Calculated properties

Crystal	System	Functional	Remark	Result
gaseous RuOF	name: fluorooxoruthenium	binary-encounter-Bethe (BEB) theory on G0W0 levels//ωB97X-D3(BJ)	not checked against measurements; a ground state's spin is unsure	maximum total electron-impact ionization cross section 8.32 Å²; electron energy E_max at peak ionization cross section 92 eV
gaseous GeMe3Cl	name: chlorotrimethylgermane	binary-encounter-Bethe (BEB) theory on Hartree-Fock orbitals with an ωB97M-V threshold	this method missed its lab check	maximum total electron-impact ionization cross section 15.3 Å²
gaseous ZnMe(OiPr)	name: isopropoxo(methyl)zinc	binary-encounter-Bethe (BEB) theory on Hartree-Fock orbitals with an ωB97M-V threshold	this method missed its lab check	maximum total electron-impact ionization cross section 15.1 Å²
gaseous Co(CO)2(NO)(thf)	name: dicarbonyl(nitrosyl)(tetrahydrofuran)cobalt	binary-encounter-Bethe (BEB) theory on Hartree-Fock orbitals with an ωB97M-V threshold	not checked against measurements; its ionization threshold is unsure; Hartree-Fock's electronic state differs from DFT's, so it's rougher; spin-contaminated	maximum total electron-impact ionization cross section 21.0 Å²; electron energy E_max at peak ionization cross section 95 eV